Simulation summary

We ran r2SCAN on As_Si at the C core of the vacancy-type Frank partial in CSi (P63mc) (4H polytype, Burgers vector 1/4[0001], line along ⟨11-20⟩, fault plane (0001), lowest core structure found, one defect per 12.3 Å of line) (remark: this method missed its lab check in Si) and found that its binding energy to the dislocation (positive = attractive) at a Fermi level 0.57 eV above the VBM is 0.38 eV and its binding energy to the dislocation (positive = attractive) at a Fermi level 1.74 eV above the VBM is 0.74 eV.
When a Si atom (bonded to 3 O at 1.61 to 1.65 Å and 1 Si at 2.53 Å; 1.3 Å from the defect's centre; 5.6 Å into the amorphous SiO2 from the other interface) at an O vacancy (charge 0; 5.6 Å into the amorphous SiO2 from the interface) in a stack of SiO2/Si(001) stack (structure 3) is calculated with HSE06 ΔSCF (remark: atoms' shifts narrowly missed their lab check; one small model of the interface; the frozen core made Si's shifts 12% too large in test molecules), the Si 2p binding energy shift with respect to the same atom without the defect is -0.62 eV.
When the band of the symmetric N-C stretch of CH3 bonded to N (one mode per cell) at the reacting site after the step O-H* + SiMe3(NMe2) → O-SiMe2(NMe2)* + CH4 on amorphous SiO2 slab bearing 4.1 OH per square nanometer of surface (1.5 nm² cell) is calculated with r2SCAN+rVV10 (remark: one small patch, and a learned potential made the glass; noisy force constants; the product may have lower forms), the longitudinal Cartesian force constant between the bonded atoms is 18.3 eV/Å² and the fraction of the band's vibrational character from the assigned motion is 72 %.
When the (0001) twin boundary in WC-type TaN (pulled along its normal at 0 K with the lateral lattice held, 16-site bicrystal 2.9 Å across at its narrowest with boundaries 11 Å apart, 520 eV cutoff) is calculated with r2SCAN (remark: not checked against measurements; usually a few % past an instability), the theoretical tensile strength from the maximum of the normal stress–strain curve is 83.6 GPa.
When F at the coincidence interface of Ru(0001) with Ti(0001) (most stable site, one solute atom per 1.01 nm², matched at 16:13 surface cells, rotated by 13.9°, Ti strained by 2.2% and 2.2%) is calculated with r2SCAN (remark: an idealized interface, with no sites tried inside the Ti; a lower structure may exist; a lower, rearranged form isn't counted), the minimum F-Ti distance from the solute is 2.00 Å, the magnetic moment of the F solute (Hirshfeld) is 0.00 Bohr magnetons and the F solute Voronoi volume is 12.1 Å3.
When the metal atom (of those within 4 Å) whose 1s level changes most at interstitial H (charge +1) in a-InGaZnO (In:Ga:Zn = 1:1:2) is calculated with HSE06 ΔSCF on r2SCAN geometries (remark: not checked against measurements; a learned potential made the glass; without the cell's charged background, about 0.2 eV higher per unit of positive charge; some sites include a lasting rearrangement of the glass), the mean Ga 2p core-level binding-energy shift over 11 Ga sites (relative to the Ga mean in the defect-free film) is 0.26 eV, the ΔE_B(Ga 2p) relative to the Ga average in the defect-free film (minimum of 11 Ga sites) is -0.23 eV, the maximum ΔE_B(Ga 2p) over 11 Ga-occupied sites, referenced to the mean for Ga in the defect-free film is 0.55 eV, the mean In 3d core-level binding-energy shift over 6 In sites (relative to the In mean in the defect-free film) is 0.15 eV, the ΔE_B(In 3d) relative to the In average in the defect-free film (minimum of 6 In sites) is -0.28 eV and the maximum ΔE_B(In 3d) over 6 In-occupied sites, referenced to the mean for In in the defect-free film is 0.43 eV.
When a Sn–Cu defect pair (Sn_Hf–Cu_i) in monoclinic HfO2 (P21/c) (charge +2, spin 1/2, about C1 symmetry, nucleus: O with 1 Cu at 1.91 Å, 2 Hf at 2.15 to 2.21 Å and 1 Sn at 2.17 Å, 1.91 Å from the atom with the most spin) is calculated with DD-PBE0 on HSE06 geometries (remark: the sign means little, as η is near 1), the nuclear quadrupole coupling constant of ¹⁷O is -3.29 MHz.
We ran r2SCAN on a Ga atom (with a share of the trapped electrons; neighbours O at 1.87, 1.88 and 1.91 Å; nearest metal In at 2.58 Å; 2.49 Å from the defect) at interstitial H (charge -1; as a hydroxyl; nearest metals Zn at 2.4 Å, Ga at 2.5 Å, Ga at 2.5 Å, Ga at 2.6 Å and Zn at 3.3 Å) in a-InGaZnO (In:Ga:Zn = 2:1:3) (remark: not checked against measurements; a learned potential made the glass; metals trap two of the electrons, and in HSE06 such forms are almost never as stable as charge +1; includes a lasting rearrangement of the glass; without the cell's charged background, about 0.2 eV higher per unit of positive charge; with the core hole its sign may differ) and found that its initial-state Ga 1s core-level binding energy shift relative to the Ga average in the defect-free film is 0.11 eV and its initial-state ΔBE(Ga 1s) vs. the same atom without the defect is 0.26 eV.
When an In atom (with a share of the trapped electrons; neighbours O at 2.11, 2.13 and 2.13 Å; nearest metal Ga at 2.63 Å; 1.46 Å from the defect) at an O vacancy (charge 0; the missing O was bonded to 2 In and 1 Ga; nearest metals In at 1.5 Å, Ga at 1.7 Å, Zn at 2.5 Å, In at 2.7 Å and Ga at 3.0 Å) in amorphous InGaZnO4 of low density (4.75 g/cm³) is calculated with r2SCAN ΔSCF (remark: not checked against measurements; a learned potential made the glass; includes a lasting rearrangement of the glass), the XPS chemical shift ΔE_b of the In 3d level relative to its mean in the defect-free film is -0.05 eV.
When the aqueous reaction CH3C(O)OOH + SiH2(NH2)(SiH3) → CH3COOH + SiH2(NH2)(OSiH3) (undissociated molecules at 1 mol/L in pure water, no explicit solvent) is calculated with ωB97M-V/SMD//B3LYP-D4 (remark: checked against only a few measurements), the Gibbs free energy of reaction at 25 °C is -538.1 kJ mol⁻¹ and the electronic reaction energy ΔE is -546.1 kJ mol⁻¹.
When polar orthorhombic (Pca21) HfO2 with La on 6.25% of the cation sites and Nb on 6.25% of the cation sites ((001) film at 0% biaxial strain, one quasi-random Hf28La2Nb2O64 cell, uniform polarization reversal with oxygen crossing the cation planes, through Pbcm) is calculated with r2SCAN (remark: not checked against measurements), the polarization switching barrier is 164.4 meV per formula unit, the energy of the polarization-reversed state with respect to the starting state, for a fixed dopant arrangement is 1.9 meV per formula unit and the c-axis spontaneous polarization, half the polarization change on switching is 70.2 μC/cm2.
When Zn at an interstitial site (Zn_i) in zinc-blende Si0.5Ge0.5 (an ordered alloy, charge +1, spin 1/2, about Td symmetry) is calculated with HSE06, the total net spin on germanium atoms is 0.34 electrons, the total net spin on silicon atoms is 0.44 electrons and the total net spin on zinc atoms is 0.22 electrons.
We ran TASK on r2SCAN geometries on diamond (Fd-3m) with Sb on 3.12% of the C sites (5.5×10²¹ cm⁻³) (periodic array of neutral dopants, at the undoped r2SCAN lattice, no spin-orbit coupling) (remark: the same calculation in HSE06 missed its lab check; the Fermi level is uncertain) and found that its E_F − E_V is 4.343 eV.
When ligand exchange in water ([Sn(C2H4O2)(OH)(H2O)2]⁺ + C2H3O2⁻ ⇄ [Sn(C2H3O2)2(H2O)2] + H2O) (ligand, in any protonation state: acetate) is calculated with LC-ωPBE-D3(BJ)/SMD//B3LYP-D4 with no outer waters (remark: the same calculation in ωB97M-V/SMD missed its lab check; the method's mean absolute error on like measurements is 10.4 log units), the log10 of the stability constant at 25 °C is 8.7.
When heavily doped AlP (F-43m) with 1.56% substitution of Al by Cd ([Cd] = 3.8×10²⁰ cm⁻³) (periodic array of neutral dopants, at the undoped r2SCAN lattice, no spin-orbit coupling) is calculated with LAK on r2SCAN geometries (remark: not checked against measurements; its carriers are neither clearly free nor bound), the shift of the conduction band minimum on doping, referenced to the host atomic cores is 0.026 eV, the unfolded spectral weight of the conduction band minimum is 99 %, the Cd character at the bottom of the conduction band is 0.7 % and the CBM exchange splitting ΔE_ex (minority − majority) is 0.001 eV.
When the etch step (*N)3SiF + HF(g) + HF(g) → (*N)2SiF2 + *NH + HF(g) (HF breaking the Si-N back bond, with a second HF as the proton's relay) on amorphous Si3N4 with 4.3 NH2 and 4.3 NH per nm² (at the Si that starts bonded to F at 1.61, N at 1.74, N at 1.74 and N at 1.75 Å, whose 1.74 Å bond breaks, 1.16 nm² cell) is calculated with r2SCAN+rVV10 (remark: its edge-sharing tetrahedra may be unusually reactive; one patch of a glass that a learned potential made; one site of one small amorphous model; the surface is metastable, as it has a lower form), the zero-point vibrational energy (ZPVE) correction to the reaction energy, with reactants and products at infinite separation is 0.13 eV.
When the protonolysis reaction SiH2ClN(CH3)2(g) + HCl(g) → SiHCl2N(CH3)2(g) + H2(g) is calculated with ωB97X-D3(BJ), the ΔS_rxn at 298 K and 1 bar is -19.6 J/(mol K) and the ΔZPE of reaction is -8.4 kJ mol⁻¹.
We ran RPBE//rev-vdW-DF2 on Ni(EtCp)2 adsorbed on Ni/Si-terminated NiSi(111) precovered with 1.3 (EtCp) per nm² (1.54 nm² cell) (remark: the same calculation in rev-vdW-DF2 missed its lab check on clean surfaces) and found that its surface binding energy of the adsorbate, E_b (negative if bound) is -0.23 eV and its E_ads − E_ads(clean surface), positive if weaker is 0.36 eV.
We ran RPBE + defect scattering theory on interstitial C next to a vacancy of Al in Al3Ta (I4/mmm) (vacancy on the 4d Al site, D022 structure) (remark: not checked against measurements; only the initial slope, as a whole at.% may add far less; spin-orbit coupling would change it) and found that its average residual resistivity per at.% over crystal directions, dilute limit is 87.8 μΩ cm per at.%.
We ran DD-RSH-CAM on a substitutional C impurity at the Hf site (CHf) in zircon-type HfO4Si and found that its E(+/0) - E_VBM is 2.42 eV, its E_CBM - E(+/0) is 6.47 eV, its E(0/−) - E_VBM is 5.08 eV, its E_CBM - E(0/−) is 3.81 eV, its E(−/2−) - E_VBM is 5.93 eV and its E_CBM - E(−/2−) is 2.97 eV.
We ran r2SCAN on a vacancy–H defect pair (V_O–H_i) in C-type O3Sc2 (charge +1, C1 symmetry, local vibrational mode: the highest of 3) (remark: the H fills the vacancy) and found that its proportion of the vibrational mode's kinetic energy localised on the hydrogen of the defect is 0.97 and its angular deviation from ⟨110⟩ of the motion of the hydrogen atom in the defect is 22 deg.
We ran rev-vdW-DF2 on an ordered monolayer of the alkyne C14H26 (R-C≡CH → RCC* + ½ H2, R = dodecyl) on bare Al(111) (4.15 molecules per nm², 2 per cell) (remark: not checked against measurements; a thicker slab binds a little more weakly) and found that its ΔE_rxn per molecule (vs uncoated surface + gas, negative if favourable) is -1.46 eV and its SAM formation energy per area vs the unfunctionalized surface and gas-phase precursor (favorable when negative) is -6.1 eV/nm².
We ran r2SCAN on hexagonal GaN (P63mc) with Ti substituting for 6.25% of the Ga atoms (2.7×10²¹ cm⁻³) (periodic array of neutral dopants, at the undoped r2SCAN lattice, site symmetry m, no spin-orbit coupling) (remark: not checked against measurements; another form is close in energy, and other methods may prefer it; dopant states pin the Fermi level, so the carrier count is an estimate) and found that its second-lowest minority-spin Ti d conduction-band level, mean energy above the VBM is 4.77 eV, its onset of the second-lowest minority-spin Ti-d level in the conduction band above E_VBM is 3.96 eV, its upper edge of the second-lowest minority-spin Ti d level in the conduction band relative to the VBM is 6.44 eV, its fractional occupancy of the second-lowest Ti d-derived level in the conduction band, minority spin is 0.0 % and its Ti character of the second-lowest minority-spin Ti-d level in the CB is 58 %.
When a Ga atom (neighbours O at 1.82, 1.84 and 1.88 Å; nearest metal Zn at 2.64 Å; 2.6 Å from the defect) with the most spin in its sphere at an O vacancy holding one H (charge 0; as H on metal; the missing O was bonded to 2 Ga and 2 Zn; nearest metals Ga at 1.8 Å, Zn at 1.8 Å, Zn at 2.5 Å, Ga at 2.6 Å and Zn at 3.3 Å) in a-InGaZnO (In:Ga:Zn = 1:1:4) is calculated with r2SCAN (remark: a learned potential made the glass; it may ionize in a larger cell; this form is never the stable one in HSE06), the s-channel spin population in the atom's projector augmented-wave sphere is 0.074 electrons, the p-projected spin density integrated over the atomic PAW sphere is 0.087 electrons and the d-orbital spin population in the atom's PAW sphere is 0.015 electrons.
When gaseous GeMe2(SiH3) (name: dimethyl(silyl)germanium) is calculated with binary-encounter-Bethe (BEB) theory on G0W0 levels//ωB97X-D3(BJ) (remark: not checked against measurements), the total ionization cross section at an incident electron energy of 8 eV is 0.0909 Å², the total ionization cross section at an incident electron energy of 10 eV is 0.499 Å², the total ionization cross section at an incident electron energy of 12 eV is 1.32 Å², the total ionization cross section at an incident electron energy of 15 eV is 3.29 Å², the total ionization cross section at an incident electron energy of 20 eV is 7.21 Å² and the total ionization cross section at an incident electron energy of 30 eV is 12.2 Å².
When an O atom (bonded to 4 In; 3.24 Å from the defect) at an O vacancy with one H 2.5 Å away (charge -1; as H on metal; the missing O was bonded to 3 In; the metals nearest to the vacant site are In at 1.6 Å, In at 1.9 Å, In at 2.2 Å, Ga at 3.2 Å and In at 3.5 Å) in indium gallium oxide (amorphous, 1 In per 1 Ga) is calculated with HSE06 on r2SCAN geometries (remark: such values missed their lab check; a learned potential made the glass; metals trap two of the electrons, and in HSE06 such forms are almost never as stable as charge +1; the sign means little, as η is near 1), the ¹⁷O QCC (C_Q) is -2.44 MHz.
We ran r2SCAN-D4//ωB97X-D3(BJ) on the product complex of the gas-phase protolysis ScCp2Cl + HI → ScCpClI + CpH (singlet) (remark: not checked against measurements) and found that its enthalpy relative to the separated reactants at 298 K is -65.8 kJ mol⁻¹.
We ran optB86b-vdW on a bilayer of α-In2Se3-type In2S3 (fourfold side up) on α-In2Se3-type In2S3 (fourfold side down) midway between AbBcA BaCcB and AbBcA CbAaC stacking (under a vertical pressure of 2 GPa, sites lettered from the bottom, anions in capitals) (remark: not checked against measurements; a layer's own planes slip at some shifts, so it may keep its form only by symmetry) and found that its energy (enthalpy) relative to AbBcA BaCcB stacking is 44.55 meV per unit cell and its interlayer spacing d (between the facing atomic planes) is 2.753 Å.
When the band of the bend of NH bonded to three Ga (the higher in wavenumber of 2 such; one mode per cell) at the reacting site before the step N-H* + SiMe3(NMe2) → N-SiMe3* + HNMe2 on saturated GaN(10-10) with one Ga–NH2 bond per topmost Ga and one N–H bond per topmost N (1.0 nm² cell) is calculated with r2SCAN+rVV10, the ω_harm is 1036 cm-1 and the harmonic frequency with H replaced by D is 773 cm-1.
We ran HSE06 on a substitutional C impurity at the N site (CN) in h-BN (P63/mmc) (net spin 0 μB at charge +1 and 1 μB at charge 0) (remark: such barriers missed their lab check, and real ones can be far lower) and found that its classical hole trapping barrier from configuration-coordinate potential energy curves, defect charge 0 before capture is 0.03 eV and its Marcus barrier for hole capture in charge state 0 is 0.03 eV.
We ran TASK on a near-interface V_Si at SiO2/relaxed Si0.25Ge0.75(001) (2.4 Å into the Si0.25Ge0.75 from interface 1, at a site bonded to 2 Ge + 2 Si) (remark: one site in one model; one charge is only metastable; the defect moves or rebonds away from this site; its rebonding leaves an atom further out short of a bond; not converged with the cell's size; the same calculation in HSE06 missed its lab check) and found that its (-3/-4) charge transition level above the VBM of Si0.25Ge0.75 is 0.94 eV.
We ran RPBE//rev-vdW-DF2 on the AlCl3* → AlCl2* + Cl* step on a η2-CuAl(001) slab with Al/Cu termination, Miller indices referred to axes b < c < a (remark: this method puts whole depositions too far uphill) and found that its ΔE_r (each adsorbed species calculated separately) is 0.26 eV.